ωB97M-V//ωB97X-D3(BJ) gives the product complex of the gas-phase silylation RhCl(PF3)2 + Si2H6 → Rh(SiH3)(PF3)2 + SiH3Cl (singlet) (remark: not checked against measurements) a ΔH(298 K) relative to separated reactants of -146.2 kJ/mol. r²SCAN-D4//ωB97X-D3(BJ) predicts that the gas-phase dissociation GeMe3(NCO) → GeMe2(NCO) + CH3 (remark: not checked against measurements) has a 0 K bond dissociation energy of 3.13 eV. RPBE on rescaled r²SCAN geometries gives a free-standing 0.44 nm diameter [2-1-10] nanowire of Os (P63/mmc) (3 atoms per repeat, 300 K, current along the wire) (remark: not checked against measurements) a conductance in the ballistic limit of 2.50 G₀, a ballistic conductance normalised to cross-sectional area of 1.24 ×10¹⁵ S/m², a bulk-normalized ballistic conductance per area of 1.06, a ratio of electrical conductivity to that of the bulk for a common constant relaxation time of 0.659 and a majority-spin fraction of the ballistic conductance of 40 %. optB88-vdW//PBE0-D3(BJ) gives the gas-phase reaction Rh(CH2CHCHCH2)Cp → Rh(CH2CHCHCH)Cp + H (remark: not checked against measurements) a reaction enthalpy ΔrH at T = 298 K of 387.6 kJ/mol.